First-principles data

Calculations on rhombohedral GeBiSbTe4 in R3m with rVV10 yield a theoretical band gap of 0.3 eV. Experimentally, GeBiSbTe4 (trigonal, R-3m) has a band gap of 0.2 eV.
Calculations on trigonal SiC in P3m1 with r2SCAN0 yield a theoretical widest gap in the density of states around EF of 3.618 eV and a theoretical highest occupied to lowest unoccupied eigenvalue gap of 3.618 eV. In experiments on SiC (4H, P63mc), the band gap is 3.2 eV (298 K).
Calculations on the orthorhombic CuSrBaO3 (010) surface in Imm2 (6.0 Å film) with SevenNet-l3i5 (machine-learned potential) yield a surface energy per unit area of 0.8 J/m2.
With r2SCAN, we obtain for substitutional Si on the Ga site (SiGa) (site 1 of 3) in orthorhombic Al2Ga5Sb7 in Imm2 (1 in 10) (remark: doubtful) a substitution energy of 1.6 eV.
With PW91, we obtain for the tetragonal CoMnCaP2 (100) surface in I-4m2 (5.7 Å film) (remark: doubtful) a D(E) averaged from about 0.2 eV below to about 0.2 eV above EF of 0.850 states/eV per atom.
With r2SCAN, we obtain for Hf substituting for Ta in TaNbVN3 in P3m1 (1 in 4) (remark: doubtful) a D(E) averaged from about 0.4 eV below to about 0.4 eV above EF of 0.212 states/eV per atom.
With PBE, we obtain for the tetragonal Al2CoRu (110) surface in P4/mmm (6.2 Å film) a D(E) averaged from about 0.2 eV below to about 0.2 eV above EF of 1.105 states/eV per atom.
Calculations on the neutral Se self-interstitial (Se_i) in 1T-TiSe2 (27-atom cell, Ti-rich) with r2SCAN+D3(BJ)-ATM yield a defect formation enthalpy ΔHf of 4.6 eV.